First-principles data

## amorphous In-Ga-Zn oxide (In:Ga:Zn = 2:1:2), In atom (bonded to 6 O; 3.70 Å from the defect) at an O vacancy with one H 2.1 Å away (charge -1; as H on metal; the missing O was bonded to 3 In and 1 Zn; the metals nearest to the vacant site are Zn at 1.7 Å, In at 1.7 Å, In at 2.1 Å, In at 2.6 Å and Zn at 3.6 Å)
HSE06 on r2SCAN geometries results
remark: such values missed their lab check, which had only other elements; a learned potential made the glass; it may ionize in a larger cell; metals trap two of the electrons, and in HSE06 such forms are almost never as stable as charge +1
¹¹⁵In quadrupole coupling C_Q (eQV_zz/h): 201 MHz

## Ru(acac)2(CO)2 adsorbed on Ru(10-15) precovered with 5.9 Al per nm², 1.69 nm² cell, acac: acetylacetonate
rev-vdW-DF2 results
longest Ru-O bond length in the adsorbate: 2.16 angstrom
longest Ru-C bond length in the adsorbate: 2.03 angstrom

## beta-gallium oxide, Se substitutional on O, 3-coordinated O site (2 octahedral Ga neighbours), q = +2, off-center Se, phonon–free-carrier scattering excluded, N_defect = 1×10²⁰ cm⁻³
HSE06 (partly with r2SCAN force constants) + T-matrix and Boltzmann transport results
remark: the same calculation in r2SCAN missed its lab check on dopants that give free carriers; the defect's scattering is probably a little low
mean inverse phonon lifetime at 1.5 THz from defect-induced force-constant changes alone: 11 ns⁻¹
mean inverse phonon lifetime at 2 THz from defect-induced force-constant changes alone: 47 ns⁻¹
mean inverse phonon lifetime at 3 THz from defect-induced force-constant changes alone: 110 ns⁻¹
mean inverse phonon lifetime at 4 THz from defect-induced force-constant changes alone: 140 ns⁻¹
mean inverse phonon lifetime at 6 THz from defect-induced force-constant changes alone: 140 ns⁻¹

## SiO₂ on Si₀.₇₅Ge₀.₂₅(001) strained to the silicon lattice, Si dangling bond (backed by two Si and one Ge, a model of the Pb1 centre) near the interface, 1.0 Å into the Si0.75Ge0.25 from interface 1, total charge 0, reaction: Si• + H2S → Si-SH + H
r2SCAN+rVV10 results
remark: one path at one site in one model; an end point may not be fully relaxed; not checked against measurements
forward activation energy: 1.71 eV